With PET-OMAD-S (machine-learned potential), we obtain for SrRu2O6 (P-31m) a B$_{0}$ of 98 GPa. With PET-OMat-S (machine-learned potential), we obtain for MgCoPd2B (P4/mmm) a B$_{0}$ of 144 GPa.